Computed values

intermetallic Fe<sub>5</sub>Al<sub>3</sub> in No. 65 was studied in DFT-LDA, where its density of electronic states g(E) within roughly 0.4 eV on either side of the Fermi level equals 1.022 states/eV per atom, its spin polarization near E<sub>F</sub> equals -12.10 %, its maximum atom-resolved spin moment equals 1.939 μ_B, its magnetocrystalline anisotropy energy (positive for an easy axis) equals -0.013 meV per atom, its magnetocrystalline anisotropy energy density (positive for an easy axis) equals -0.196 MJ/m³ and its orbital moment of the most magnetic element equals 0.024 μ_B.

Within r2SCAN meta-GGA, Pt<sub>Ni</sub> in niobium nickel indium carbide Nb<sub>4</sub>NiInC<sub>2</sub> in No. 187 (1-in-4 replacement) is found to have a density of electronic states g(E) within roughly 0.4 eV on either side of the Fermi level of 0.469 states/eV per atom.

Within HSE06 hybrid DFT, neutral Si<sub>Cr</sub> in Cr<sub>2</sub>LaSi<sub>2</sub>C in No. 123 (24-atom supercell) (remark: doubtful: the cells may be in different spin or electronic states, so their differences needn't come from the stated change) is found to have a density of electronic states g(E) within roughly 0.4 eV on either side of the Fermi level of 0.334 states/eV per atom.

Neutral V<sub>Fe</sub> in intermetallic Sc<sub>2</sub>FeAu in No. 123 (32-atom supercell) was studied in DFT (PBEsol), where its density of electronic states g(E) within roughly 0.4 eV on either side of the Fermi level equals 0.635 states/eV per atom.

Within DFT (PBEsol), intermetallic Ru<sub>2</sub>RhCo<sub>3</sub>Al<sub>6</sub> in No. 1 is found to have a density of electronic states g(E) within roughly 0.4 eV on either side of the Fermi level of 0.463 states/eV per atom.

Within HSE06 hybrid DFT, intermetallic La<sub>3</sub>Y<sub>12</sub>Sc in No. 123 is found to have a density of electronic states g(E) within roughly 0.4 eV on either side of the Fermi level of 1.395 states/eV per atom.

Neutral V<sub>Si</sub> in yttrium palladium silicide Y<sub>2</sub>Pd<sub>5</sub>Si<sub>2</sub> in No. 123 (36-atom supercell) was studied in r2SCAN+SOC, where its density of electronic states g(E) within roughly 0.4 eV on either side of the Fermi level equals 0.354 states/eV per atom.

Cl<sub>Te</sub> (site 1 of 4) in titanium molybdenum telluride TiMo<sub>3</sub>Te<sub>8</sub> in No. 8 (1-in-16 replacement) was studied in r2SCAN+SOC, where its density of electronic states g(E) within roughly 0.4 eV on either side of the Fermi level equals 0.371 states/eV per atom.

NiPS in No. 29 was studied in HSE06 hybrid DFT, where its density of electronic states g(E) within roughly 0.4 eV on either side of the Fermi level equals 0.457 states/eV per atom.

Within DFT (PBEsol), Ga<sub>Au</sub> (next to 4 In and 4 Sb) in gold indium bismuth antimonide Au<sub>3</sub>In<sub>3</sub>BiSb<sub>2</sub> in No. 156 (1-in-12 replacement) (remark: doubtful) is found to have a density of electronic states g(E) within roughly 0.4 eV on either side of the Fermi level of 0.427 states/eV per atom.

Zr<sub>Nb</sub> in hafnium niobium carbide Hf<sub>2</sub>NbC<sub>3</sub> in No. 164 (1-in-4 replacement) was studied in rev-vdW-DF2, where its density of electronic states g(E) within roughly 0.4 eV on either side of the Fermi level equals 0.227 states/eV per atom.

intermetallic Pd<sub>9</sub>GaSn<sub>2</sub> in No. 107 was studied in r2SCAN+SOC, where its density of electronic states g(E) within roughly 0.4 eV on either side of the Fermi level equals 0.380 states/eV per atom.

A neutral Hf-on-Ti antisite in HfTiNi4 in F-43m (24-atom cell) was studied in DFT-LDA, where its density of electronic states g(E) within roughly 0.4 eV on either side of the Fermi level equals 1.012 states/eV per atom.

Within SOGGA, Sn<sub>In</sub> (site 1 of 2) in intermetallic FeRh<sub>4</sub>ZnIn<sub>2</sub> in No. 123 (Sn doping level: 25%) is found to have a density of electronic states g(E) within roughly 0.4 eV on either side of the Fermi level of 0.615 states/eV per atom, a spin polarization near E<sub>F</sub> of -57.65 %, a M<sub>tot</sub> per cell of 8.517 μ_B and a maximum atom-resolved spin moment of 3.225 μ_B.

Neutral Ag<sub>La</sub> in intermetallic La<sub>2</sub>Ag<sub>3</sub>InAl<sub>4</sub> in No. 115 (30-atom supercell) was studied in HSE06 hybrid DFT, where its density of electronic states g(E) within roughly 0.4 eV on either side of the Fermi level equals 0.349 states/eV per atom.

Ag<sub>Ir</sub> in intermetallic Ir<sub>4</sub>Cu in No. 87 (Ag doping level: 3.12%) was studied in r2SCAN meta-GGA, where its density of electronic states g(E) within roughly 0.4 eV on either side of the Fermi level equals 0.876 states/eV per atom.

Au<sub>Cu</sub> (3-fold site) in barium copper antimonide Ba<sub>3</sub>Cu<sub>4</sub>Sb<sub>4</sub> in No. 2 (1-in-12 replacement) was studied in vdW-DF2, where its density of electronic states g(E) within roughly 0.4 eV on either side of the Fermi level equals 0.262 states/eV per atom.

Neutral F<sub>i</sub> in W<sub>4</sub>TaS<sub>9</sub>Te in No. 160 (45-atom supercell) was studied in rVV10 (remark: doubtful: the cells may differ in a second way, such as a distortion that only some of them made, so their differences needn't come from the stated change), where its density of electronic states g(E) within roughly 0.4 eV on either side of the Fermi level equals 0.210 states/eV per atom.

A neutral Ni vacancy in Zr2PdNiCu2Ga2 in P-4m2 (32-atom cell) was studied in r2SCAN meta-GGA, where its density of electronic states g(E) within roughly 0.4 eV on either side of the Fermi level equals 0.426 states/eV per atom.

Within HSE12, the yttrium iron iridium phosphide Y<sub>2</sub>FeIr<sub>4</sub>P<sub>3</sub> in No. 115 is found to have a density of electronic states g(E) within roughly 0.4 eV on either side of the Fermi level of 0.194 states/eV per atom, a spin polarization near E<sub>F</sub> of -9.72 % and a maximum atom-resolved spin moment of 3.224 μ_B.

Neutral C<sub>i</sub> in intermetallic V<sub>5</sub>Co in No. 65 (36-atom supercell) was studied in HISS, where its density of electronic states g(E) within roughly 0.4 eV on either side of the Fermi level equals 0.583 states/eV per atom.

Fe<sub>Mn</sub> in manganese gallium germanide MnGaGe in No. 129 (1-in-8 replacement) was studied in HSE06 hybrid DFT, where its density of electronic states g(E) within roughly 0.4 eV on either side of the Fermi level equals 0.269 states/eV per atom, its spin polarization near E<sub>F</sub> equals -15.35 %, its M<sub>tot</sub> per cell equals 27.02 μ_B and its maximum atom-resolved spin moment equals 3.837 μ_B.

Within r2SCAN meta-GGA, MgSc3Ru2 in P4/mmm is found to have a density of electronic states g(E) within roughly 0.4 eV on either side of the Fermi level of 0.523 states/eV per atom.

Within r2SCAN+rVV10, neutral Ga<sub>Mg</sub> in intermetallic MgPd<sub>2</sub>Ga in No. 123 (32-atom supercell) is found to have a density of electronic states g(E) within roughly 0.4 eV on either side of the Fermi level of 0.383 states/eV per atom.